DFT results

As3Co2La in I4/mmm; r2SCAN+rVV10 (remark: the magnetic order is undecided); net spin moment: 0.0 μB per atom
Cu3Li7Na4SiTe9 in C2221; r²SCAN; net spin moment: 0.0 μB per atom
IO3SbTe in R32; r²SCAN; net spin moment: 0.0 μB per atom
Mn4PtRh3 in P4/mmm; r²SCAN (remark: the magnetic order is undecided); net spin moment: 2.2 μB per atom
BaGa3La5 in P-1; r²SCAN (remark: the magnetic order is undecided); net spin moment: 0.1 μB per atom
MgHgO2 in R-3m; r2SCAN+rVV10; net spin moment: 0.0 μB per atom
AgNiPS4 in P42/mbc; r2SCAN+rVV10; net spin moment: 0.0 μB per atom
Cu2O4Sc in I41/a; r²SCAN; net spin moment: 0.0 μB per atom
Ni3Pd4Ga in Im-3m; GGA-PBEsol; net spin moment: 0.0 μB per atom
BNiPd5 in Cm; r²SCAN (remark: the magnetic order is undecided); net spin moment: 0.0 μB per atom
Ba3CaGeN4 in Pnna; r²SCAN; net spin moment: 0.0 μB per atom
GeC (germanium carbide) in Immm; r2SCAN+rVV10; net spin moment: 0.0 μB per atom
Cu3InO6 in P2/m; r²SCAN; net spin moment: 0.0 μB per atom
Nb2SbSi2Te in P4mm; r²SCAN; net spin moment: 0.0 μB per atom
Ba3Sc2P4 in Pnna; r²SCAN; net spin moment: 0.0 μB per atom
GaSi2Sb in R-3m; r2SCAN+rVV10; net spin moment: 0.0 μB per atom
Cs6STe2 in I4/mmm; r2SCAN+rVV10; net spin moment: 0.0 μB per atom
BiSe5Sr2Y in P-1; r²SCAN; net spin moment: 0.0 μB per atom
RbCuGe2Te3 in P63/m; r2SCAN+rVV10; net spin moment: 0.0 μB per atom
Mg2O4S2 in P-1; r2SCAN+rVV10; net spin moment: 0.0 μB per atom
BaCoO2 in I-42d; r²SCAN; net spin moment: 0.0 μB per atom
Ir7Re2Ru3 in Amm2; r²SCAN; net spin moment: 0.0 μB per atom
FeMn3Si6 in Pcc2; r²SCAN (remark: the magnetic order is undecided); net spin moment: 0.0 μB per atom
Fe9P in P63/mmc; r²SCAN; net spin moment: 2.3 μB per atom
RhAs4 in R-3m; r2SCAN+rVV10; net spin moment: 0.0 μB per atom
Mn-cordierite (Al4Mn2O18Si5); r2SCAN+U (remark: the magnetic order is undecided); net spin moment: 0.0 μB per atom
Rb3SmSb2 in Pccm; r2SCAN+rVV10 (remark: 4f moments left out); net spin moment: 0.0 μB per atom
Cu2FNbO4 in P21/c; r²SCAN; net spin moment: 0.0 μB per atom
IrSbTe4 in P-3m1; r2SCAN+rVV10; net spin moment: 0.0 μB per atom
Cu2Mo2Te5 in P21/m; r2SCAN+rVV10; net spin moment: 0.0 μB per atom
CoMoPt2 in Pmma; r²SCAN (remark: the magnetic order is undecided); net spin moment: 0.6 μB per atom
InO4RhSr in P21/c; r²SCAN; net spin moment: 0.0 μB per atom